Simulation summary

Calculations on tetragonal HfAu (space group P4/nmm) with DFT-PBE yield a calculated energy gap of 0.00 eV.
Calculations on tetragonal NaSrBi (space group P4/nmm) with DFT-HSE06 yield a calculated energy gap of 0.64 eV.
Calculations on tetragonal TlBi(PO4)2 (space group I-4m2) with DFT-r2SCAN yield a calculated energy gap of 1.86 eV.
Calculations on cubic Hf2TiRe (space group Fm-3m) with r2SCAN+rVV10 yield a calculated energy gap of 0.00 eV.
With DFT-HSE06, we obtain for trigonal SrPbTeO6 (space group P312) a calculated energy gap of 3.40 eV.
Calculations on rhombohedral Sm2O3 (space group R-3c) with DFT-r2SCAN (remark: 4f levels left out) yield a calculated energy gap of 4.46 eV. In experiments on Sm2O3 (phase not stated), the band gap is 5.0 eV.
Calculations on rhombohedral Tb2Al3C3H2 (space group R3m) with DFT-r2SCAN (remark: 4f levels left out) yield a calculated energy gap of 0.00 eV.
With r2SCAN+rVV10, we obtain for tetragonal NaRuAs (space group P4/nmm) a calculated energy gap of 0.00 eV.
Calculations on YBiCl6 (space group R-3) with DFT-HSE06 yield a calculated energy gap of 4.56 eV.
Calculations on CaOs2B2 (space group Fddd) with DFT-r2SCAN yield a calculated energy gap of 0.00 eV.
With DFT-HSE06, we obtain for tetragonal ZnBeO2 (space group I-42d) a calculated energy gap of 4.60 eV.
Calculations on rhombohedral CaY2CF4 (space group R-3m) with DFT-r2SCAN yield a calculated energy gap of 1.69 eV.